DFT results

| formula | symmetry | system | theory | remark | result |
|---|---|---|---|---|---|
| YCrO$_{4}$F | C2/m, no. 12 | - | WC | - | calculated largest energy gap near the Fermi level 2.463 eV; calculated E$_{gap}$ (HOMO-LUMO) 2.463 eV |
| Lu$_{2}$TiO$_{5}$ | Cmcm, no. 63 | (001) surface plane, slab thickness = 10.3 Å | r2SCAN+D3(BJ)-ATM | - | conduction band minimum below the vacuum level 1.2 eV |
| Sc2Rh5CuB2 | P4/mbm | Li substituting for Cu, 1 in 4 | DFT (PBEsol) | - | substitutional energy -0.2 eV |
| VHf2NbO8 | Cmm2 | neutral Hf vacancy (site 2 of 2), 24-atom cell | DFT (PBEsol) | - | DOS within ~0.4 eV of E$_{F}$ 0.002 states/eV per atom; total spin moment per cell 0.001 μ_B; largest local spin magnetic moment μ$_{spin}$ 0.000 μ_B |
| Y3Ru2Au | P4/mmm | (110) surface, 4.8 Å film | HSE06 hybrid DFT | doubtful | DOS within ~0.2 eV of E$_{F}$ 0.490 states/eV per atom |
| ScInAl$_{2}$N$_{4}$ | P3m1, no. 156 | (11$\bar{2}$0) surface plane, slab thickness = 8.3 Å | HSEsol | - | ionization energy 5.5 eV |
| Ni$_{2}$CuSb | - | (110)-cut slab, ca. 10 Å thick, outermost copper exchanged for silver | HSE06 hybrid DFT | - | WF 4.6 eV |
| ScPtPd$_{2}$ | P4/mmm, no. 123 | neutral Pd vacancy defect (v$_\text{Pd}$), 32-atom supercell, referenced to the pure elements | BEEF-vdW | doubtful: it includes the strain energy of another functional's geometry | E$_{f}$ 1.5 eV |
| Ni$_{3}$In | Pm$\bar{3}$m, no. 221 | substitutional Pt on the Ni site (Pt$_\text{Ni}$), on 1 of 24 sublattice sites | HSE06 hybrid DFT | doubtful: the cells may be in different spin or electronic states, so their differences needn't come from the stated change | substitutional energy -0.9 eV |
| In3Ga3N4As2 | Cm | neutral In vacancy (next to 3 N), 36-atom cell, from the pure elements | r2SCAN meta-GGA | - | E$_{f}$ 3.5 eV |
| NbMoSi | P$\bar{6}$2m, no. 189 | - | r2SCAN+SOC | - | formation energy from the elements -0.6 eV/atom |
| Ga$_{2}$Al$_{5}$PAs$_{6}$ | Cm, no. 8 | neutral antisite Ga on the Al sublattice (Ga$_\text{Al}$) (site 5 of 5), 28-atom supercell, referenced to the pure elements | optB88-vdW | doubtful: it includes the strain energy of another functional's geometry | E$_{f}$ 0.6 eV |
| La3Al2O7 | I4/mmm | Sr substituting for La (9-fold site), 1 in 12 | DFT (PBEsol) | - | unit cell dimension a 3.757 Å; cell parameter along the c axis 20.01 Å; average distance from the dopant site to its 9 nearest neighbors 2.627 Å; ΔV/V (per-atom volumes) -0.186 % |
| Ca$_{3}$MgO$_{4}$ | Pmmm, no. 47 | substitutional Li on the Mg site (Li$_\text{Mg}$), on 1 of 4 sublattice sites | DFT-LDA | doubtful | total spin moment per cell 0.278 μ_B; largest local spin magnetic moment μ$_{spin}$ 0.029 μ_B |
| AgRhF$_{5}$ | C2/c, no. 15 | neutral F vacancy defect (v$_\text{F}$) (site 3 of 3), cell size N$_{atoms}$ = 28 | r2SCAN meta-GGA | - | DOS within ~0.4 eV of E$_{F}$ 0.424 states/eV per atom; spin polarization around the Fermi energy -58.76 %; total spin moment per cell 3 μ_B; largest local spin magnetic moment μ$_{spin}$ 0.400 μ_B |
| La$_{2}$MnRh$_{3}$Sb$_{4}$ | C222, no. 21 | substitutional Pd on the Rh site (Pd$_\text{Rh}$) (5-fold site), on 1 of 9 sublattice sites | r2SCAN meta-GGA | - | unit cell dimension a 6.445 Å; cell parameter along the b axis 6.461 Å; cell parameter along the c axis 10.73 Å; average distance from the dopant site to its 5 nearest neighbors 2.681 Å; ΔV/V (per-atom volumes) 0.461 % |